orthorhombic Al2Ga5N7 [Imm2, orthorhombic] was studied in LDA (remark: doubtful: it includes the strain energy of another functional's geometry), where its E_form equals -1.1 eV/atom.
Within optB88-vdW, Ca3Cd4 [Immm] is found to have a density of states within about 0.4 eV of the Fermi energy of 0.660 states/eV per atom.
Within N12-SX, the (010) surface plane of orthorhombic SnGe2Se2Te [Cmc21, orthorhombic] (9.1 Å film) is found to have a VBM depth below vacuum of 4.5 eV.
Cd substituting for Cu in Sr2CuO2At [R-3m] (1 in 4) was studied in r²SCAN, where its a equals 4.117 Å, its cell parameter along the c axis equals 30.80 Å, its average of the 2 shortest interatomic distances from the doping site equals 2.116 Å and its change in cell volume per atom equals 1.840 %.
The (010) surface plane of orthorhombic Pd4Pt3Hf [Immm, orthorhombic] (9.9 Å film) was studied in PBEsol, where its work function Φ equals 5.0 eV.
Within HSE06, a (11-20) surface slab of SnAuAs (about 8 Å thick (on the ordered crystal's own axes), with Hg for the outermost Au) is found to have a density of states within about 0.2 eV of the Fermi energy of 0.303 states/eV per atom.
The (100) surface plane of tetragonal LiCl [P42/mnm, tetragonal] (13.1 Å film) was studied in PBEsol, where its surface energy per unit area equals 0.2 J m-2.
tetragonal Pd4ScCa2Ge3 [P-4m2, tetragonal] was studied in MACE-MPA-0 (machine-learned potential), where its bulk modulus B0 equals 78 GPa.
Within r²SCAN, monoclinic Sc2Sr2O5 [C2/m, monoclinic] is found to have a theoretical E_gap of 4.1 eV.
Within HSE06, the point defect V_As^0 (site 5 of 5) in monoclinic Al3Ga3PAs5 [Pm, monoclinic] (24-atom cell) is found to have a theoretical largest gap near EF of 0.372 eV and a theoretical HOMO-LUMO energy gap ΔEHL of 0.000 eV.
monoclinic B48C11As [Cm, monoclinic] was studied in optB88-vdW, where its theoretical largest gap near EF equals 2.840 eV and its theoretical HOMO-LUMO energy gap ΔEHL equals 0.000 eV.
tetragonal Au2Cs3I [P4/mmm, tetragonal] was studied in PBEsol, where its isotropic shear modulus μ (Hill approximation) equals 8.23 GPa, its Young's modulus (Voigt–Reuss–Hill average) equals 20.60 GPa, its C11 equals 24.49 GPa and its C12 equals 8.85 GPa.
orthorhombic AlCr [Pnma, orthorhombic] was studied in r²SCAN (remark: doubtful: the run may have ended in a false, metastable or unconverged electronic or spin state), where its largest atomic spin magnetic moment equals 0.003 Bohr magnetons.
Within LDA, the point defect V_Se^0 (site 2 of 2) in tetragonal Cu4La4O4SSe3 [P4mm, tetragonal] (32-atom cell) is found to have a theoretical largest gap near EF of 1.352 eV and a theoretical HOMO-LUMO energy gap ΔEHL of 1.352 eV.
Within TPSS, a neutral S vacancy in PdS [P-3m1] (under +2% of biaxial strain in the (0001) plane, 36-atom cell, Pd-rich) (remark: doubtful: it includes the strain energy of another functional's geometry) is found to have an energy of formation of 0.0 eV.
Within r²SCAN+D3(BJ)-ATM, the (010) surface plane of monoclinic CaBaC2O6 [P21/m, monoclinic] (7.8 Å film) is found to have a VBM depth below vacuum of 5.8 eV.
cubic In2Y6O [Fm-3m, cubic] was studied in PBEsol, where its density of states within about 0.4 eV of the Fermi energy equals 0.870 states/eV per atom.
Within AM05, the (100) surface of TaRh2Ni [I4/mmm] (5.8 Å film) is found to have a work function Φ of 4.3 eV.
Within MACE-MPA-0+D3(BJ) (machine-learned potential), orthorhombic Zn4HgTe5 [Imm2, orthorhombic] is found to have a volume per atom of 30 Å^3/atom.
hexagonal Co3Rh [P63/mmc, hexagonal] was studied in PBEsol, where its density of states within about 0.4 eV of the Fermi energy equals 1.219 states/eV per atom, its spin polarization P close to the Fermi level equals -10.93 % and its largest atomic spin magnetic moment equals 1.708 Bohr magnetons.
orthorhombic Bi2MgBa2 [Ibam, orthorhombic] was studied in vdW-DF2, where its theoretical E_gap equals 0.7 eV.
trigonal In2CuNi2 [P-3m1, trigonal] was studied in HISS, where its density of states within about 0.4 eV of the Fermi energy equals 0.342 states/eV per atom.
Within optB88-vdW, the point defect In_Nb^0 (site 2 of 4) in cubic InNb15 [Pm-3m, cubic] (32-atom cell, In-rich) (remark: doubtful: it includes the strain energy of another functional's geometry) is found to have an energy of formation of 0.1 eV.
trigonal CoSnMgF6 [P312, trigonal] was studied in PBEsol, where its C33 equals 82.77 GPa, its C44 equals 33.76 GPa, its largest atomic spin magnetic moment equals 2.610 Bohr magnetons, its νH equals 0.351, its polycrystalline longitudinal sound velocity equals 5.065 km s⁻¹ and its polycrystalline transverse sound velocity equals 2.429 km s⁻¹.